DFT results

Calculations on CaCu3Ti4O12 (Im-3) (+1.5% biaxial strain in the (001) plane) with PBE (remark: doubtful) yield a computed band-gap energy of 0.00 eV. As measured, unstrained CaCu3Ti4O12 (Im-3) has a band gap of 1.27 eV (indirect).
With PBEsol, we obtain for perovskite barium stannate (starting from the Pm-3m structure) a softest optical mode frequency at q = 0 (negative if unstable) of 126.4 cm-1.
With HSE06, we obtain for Ruddlesden–Popper Ba3Zr2O7 a computed lowest direct bandgap of 4.809 eV.
With SevenNet-l3i5 (machine-learned potential), we obtain for MoSi2-type Hf2Cu a softest optical mode frequency at q = 0 (negative if unstable) of 96.52 cm-1.
Calculations on ordered Sr0.5Ca0.5F2 (R-3m, No. 166) with GW (G₀W₀@PBEsol) yield a computed lowest direct bandgap of 10.53 eV.
With TPSS, we obtain for rock-salt aluminum antimonide a mean density of states in a window of roughly ±0.2 eV centred on EF of 0.568 states/eV per atom, an average Fermi velocity of 8.825 10⁵ m/s and a relative energy vs. the sphalerite-type polymorph of 184.8 meV atom⁻¹.
With PBEsol, we obtain for Na5InSe2S2 (P21, No. 4) (uniaxial strain ∥ [001]: +0.5%) a hole eff. mass (directional harmonic avg.) of 0.560 mₑ, an E_strained − E_unstrained of 0.020 meV atom⁻¹ and a uniaxial stress (tension positive) of 0.102 GPa.
Calculations on a two-dimensional (2D) nanosheet of cobalt nickel oxide CoNiO4 with PBEsol yield an E_vac − EF of 7.62 eV.
Calculations on ordered ZnSn0.5Si0.5O3 (R3, No. 146) (+2% (0001) biaxial strain) with MACE-MPA-0+D3(BJ) (machine-learned potential) yield an E_strained − E_unstrained of 10.21 meV atom⁻¹ and a mean in-plane normal stress in the tension-positive convention of 7.713 GPa.
Calculations on the cesium molybdenum hydride CsMoH3 (Pm-3m, No. 221) with LAK (remark: doubtful: it includes the strain energy of another functional's geometry) yield a ΔEf of 0.23 eV per atom.
Calculations on Cd2SSe (P3m1) (-4.5% biaxial strain in the (0001) plane, other dimensions held) with PBE (remark: without LO-TO splitting) yield an ω_max(Γ) of 286 cm-1.
Calculations on the hafnium tantalum niobium nitride HfTaNbN3 (Cm, No. 8) (under +3.38% shear between [001] and [010]) with r2SCAN yield a mean density of states in a window of roughly ±0.4 eV centred on EF of 0.317 states/eV per atom.
With PBE0, we obtain for the magnesium hafnium oxide Mg3Hf2O7 (Cmc21, No. 36) a computed lowest direct bandgap of 6.949 eV.
Calculations on GeBi2Sb2Te7 (P-3m1, No. 164) (+2% (0001) biaxial strain) with HSE06@PBE (remark: doubtful: the step to a band edge, which was taken from another method's bands, may not hold here) yield a computed band-gap energy of 0.36 eV.
Calculations on the yttrium scandium aluminum nitride YScAl2N4 (P2/m, No. 10) with optB88-vdW yield a V/N of 10.8 Å^3/atom.
Calculations on intermetallic AuSn3 (Pm-3m, No. 221) with PBE (remark: without LO-TO splitting) yield an ω_max(Γ) of 109 cm-1.